{"compound": "Nb2B", "space_group": "Cmcm", "method": "DFT-r2SCAN", "D_calc [g/cm³]": 7.96, "E_compound − E_competing phases [meV atom⁻¹]": 49, "cohesive energy per atom [eV per atom]": 6.90, "density of states at the Fermi level [per eV per atom]": 0.60}
{"compound": "GaVO4", "space_group": "C2/m", "method": "r2SCANh", "volume [Å^3/atom]": 11.2}
{"compound": "TlBaYSi3O9", "space_group": "P-1", "method": "DFT-r2SCAN", "shear modulus [GPa]": 42, "E-modulus [GPa]": 108}
{"compound": "Hf2ZrN", "space_group": "Cmmm", "method": "DFT-r2SCAN", "volume [Å^3/atom]": 17.6}
{"compound": "chalcopyrite MnGeAs2", "method": "r2SCAN+rVV10", "volume [Å^3/atom]": 23.1}
{"compound": "CuInTe2", "space_group": "I-42d", "system": "(111)-oriented surface", "method": "r2SCAN+rVV10", "remark": "may be polar", "surface energy σ [J m⁻²]": 0.56}
{"compound": "Li2Ti3O6", "space_group": "I4_1/amd", "method": "DFT-r2SCAN", "spectral width of the transparent region above the lowest plasmon frequency [eV]": 1.65, "spectral bandwidth of optical hyperbolicity [eV]": 0.88, "chroma C*": 19, "L* colour parameter": 49, "CIELAB a*": 14, "CIELAB b*": 12}
{"compound": "Be2SiS4", "space_group": "I-42m", "method": "DFT-HSE06", "calculated direct band gap [eV]": 3.82, "D_calc [g/cm³]": 2.43, "E_compound − E_competing phases [meV atom⁻¹]": 61}
{"compound": "SrIn2P2", "space_group": "P6_3/mmc", "system": "(10-11)-oriented surface", "method": "r2SCAN+rVV10", "remark": "may be polar", "surface energy σ [J m⁻²]": 0.95}
{"compound": "PrCr2Si2C", "space_group": "P4/mmm", "system": "gap: HSE06, wavelength: 365, period: 100, width: 30, height: 150", "method": "PBEsol, with independent particles", "n (film, λ = 365 nm)": 2.83, "extinction coefficient κ of the film at a wavelength of 365 nm": 2.45}
{"compound": "Cu2B2Se3S", "space_group": "C2", "method": "DFT-r2SCAN", "κ_lat along the a axis at 300 K from the phonon Boltzmann equation in r2SCAN [W m-1 K-1]": 7.51, "κ_ph(300 K) parallel to b from the Peierls–Boltzmann equation at the r²SCAN level [W m-1 K-1]": 6.80, "c-axis lattice thermal conductivity at 300 K from the Boltzmann transport equation with r2SCAN [W m-1 K-1]": 6.82, "cutoff MFP giving half of the total lattice thermal conductivity at 300 K by the BTE with the r2SCAN meta-GGA [nm]": 123.8, "direction-averaged phonon thermal conductivity of the isotopically pure crystal at 300 K from the Boltzmann transport equation with r2SCAN [W m-1 K-1]": 7.19, "r2SCAN BTE 4ph share of heat-carrying phonon scattering at T = 300 K [%]": 6.3}
{"compound": "Zr3WC4", "space_group": "R-3m", "method": "DFT-r2SCAN", "shear modulus [GPa]": 189, "E-modulus [GPa]": 458}
{"compound": "PbMg2O4", "space_group": "Pbam", "method": "DFT-r2SCAN", "D_calc [g/cm³]": 6.34, "cohesive energy per atom [eV per atom]": 4.57}
{"compound": "NdAl(BO3)2", "space_group": "R-3", "method": "DFT-r2SCAN", "formation energy from the elements [eV per atom]": -3.13}
{"compound": "Cu3Ga", "space_group": "P6_3/mmc", "system": "(20-21)-oriented surface", "method": "DFT-r2SCAN", "work function Φ [eV]": 4.76}
{"compound": "ordered InAs0.25P0.75", "space_group": "I-42m", "method": "DFT-HSE06", "calculated direct band gap [eV]": 1.16}
{"compound": "wurtzite NH4F", "method": "rev-vdW-DF2", "magnetic moment [μB per atom]": 0.00}
{"compound": "Fe3Co4Ga", "space_group": "Im-3m", "method": "DFT-r2SCAN", "D_calc [g/cm³]": 8.59, "E_compound − E_competing phases [meV atom⁻¹]": 20, "cohesive energy per atom [eV per atom]": 4.68, "density of states at the Fermi level [per eV per atom]": 0.18}
{"compound": "ternary skutterudite Ge3Ir2Se3", "space_group": "R-3", "method": "r2SCAN+rVV10", "volume [Å^3/atom]": 19.8}
{"compound": "ScOs2Ga", "space_group": "Fm-3m", "system": "(210)-oriented surface", "method": "DFT-r2SCAN", "work function Φ [eV]": 3.84}
{"compound": "Ba2PbBiO6", "space_group": "C2/m", "system": "(011)-oriented surface", "method": "DFT-r2SCAN", "work function Φ [eV]": 3.87}
{"compound": "CaFe3Ti4O12", "space_group": "R3", "method": "r2SCAN+U", "volume [Å^3/atom]": 10.5}
{"compound": "Al2WSi2O3N4", "space_group": "P3m1", "method": "DFT-r2SCAN", "D_calc [g/cm³]": 5.32, "E_compound − E_competing phases [meV atom⁻¹]": 89, "cohesive energy per atom [eV per atom]": 6.28}
{"compound": "La3Ni3Si7", "space_group": "Amm2", "system": "(115)-oriented surface, without spin polarization", "method": "DFT-r2SCAN", "surface energy σ [J m⁻²]": 1.23}
{"compound": "Y2GeI2", "space_group": "R-3m", "system": "temperature: 900, bands: hse06, carriers: electrons, doping: 19", "method": "perturbation theory (r2SCAN)", "ε_inf specified in the AMSET settings": 10.1}
{"compound": "Ga3AlGeTe4", "space_group": "P1", "method": "HSE06, on the structure from r2SCANh", "high-frequency dielectric constant (HSE06)": 9.33}
{"compound": "NaZnSb", "space_group": "Pnma", "system": "(010)-oriented surface", "method": "DFT-r2SCAN", "surface energy σ [J m⁻²]": 0.45}
{"compound": "HfMoTeSe3", "space_group": "P-3m1", "system": "temperature: 300, bands: hse06, doping: 20", "method": "Boltzmann transport at a constant relaxation time (r2SCAN's bands fitted to HSE06's, with spin-orbit coupling)", "thermopower at 300 K for electron doping of 10²⁰ cm⁻³ within the constant scattering time approximation [μV/K]": -128, "conductivity effective mass at an electron concentration of 10²⁰ cm⁻³ and 300 K [m_0]": 0.42, "n-type N_v*K* at 300 K and a carrier density of 10²⁰ cm⁻³": 4.0, "peak thermoelectric power factor (PF) for electrons at 300 K with a constant relaxation time of 10 fs [μW/(cm K²)]": 11.6, "best-axis power factor S²σ at optimal electron doping at 300 K for a relaxation time of 10 fs [μW/(cm K²)]": 17.4, "n-type power factor anisotropy at 300 K (best-axis peak over worst-axis value at the same doping)": 1000}
{"compound": "LiAlO2", "space_group": "P-4m2", "system": "element: Li", "method": "r2SCAN, harmonic", "lowest zone-center optical phonon frequency from r2SCAN (imaginary modes shown as negative) [1/cm]": 335, "highest zone-centre mode frequency from r²SCAN, neglecting LO–TO splitting [1/cm]": 723, "lowest phonon frequency at cell-doubling wave vectors from r2SCAN (negative values denote imaginary modes) [1/cm]": 143, "frequency of the leading phonon instability in r²SCAN (negative, 0 if no mode is unstable) [1/cm]": 0, "r²SCAN maximum phonon frequency ω_max [1/cm]": 909, "average phonon frequency (r2SCAN) [1/cm]": 483}
{"compound": "CdZn2Se3", "space_group": "Cmc2_1", "system": "(100)-oriented surface", "method": "r2SCAN+rVV10", "surface energy σ [J m⁻²]": 0.48}
{"compound": "HgMnO3", "space_group": "R-3c", "method": "DFT-r2SCAN", "formation energy from the elements [eV per atom]": -1.23}
{"compound": "MgGa2SiN4", "space_group": "I-42m", "method": "DFT-r2SCAN", "κ_lat along the a axis at 300 K from the phonon Boltzmann equation in r2SCAN [W m-1 K-1]": 89.00, "κ_ph(300 K) parallel to b from the Peierls–Boltzmann equation at the r²SCAN level [W m-1 K-1]": 89.00, "c-axis lattice thermal conductivity at 300 K from the Boltzmann transport equation with r2SCAN [W m-1 K-1]": 80.95, "cutoff MFP giving half of the total lattice thermal conductivity at 300 K by the BTE with the r2SCAN meta-GGA [nm]": 297.0, "direction-averaged phonon thermal conductivity of the isotopically pure crystal at 300 K from the Boltzmann transport equation with r2SCAN [W m-1 K-1]": 92.23, "r2SCAN BTE 4ph share of heat-carrying phonon scattering at T = 300 K [%]": 2.0}